First-principles data

LiSr2PO in P4/mmm by SCAN → enthalpy of formation -1.83 eV per atom
ZrSi3C4 in P-4m2 by r²SCAN → enthalpy of formation -0.17 eV per atom
Pb2BeMgP4 in #82 by GGA-PBEsol → enthalpy of formation -0.03 eV per atom
normal spinel magnesium orthostannate in #227 by GGA-PBEsol → enthalpy of formation -2.35 eV per atom